Computed values

Calculations on InGaS2 (I4/mcm) with r²SCAN yield an energy separation between the two highest valence bands of 1.10 eV. Calculations on Al1 Pd1 Si1 (F-43m) with r²SCAN yield a ħω_p of 7.49 eV, a Fermi-surface rms average of vF of 10.4 ×10⁵ m/s and an interconnect figure of merit ρλ of 9.62 ×10⁻¹⁶ Ω m².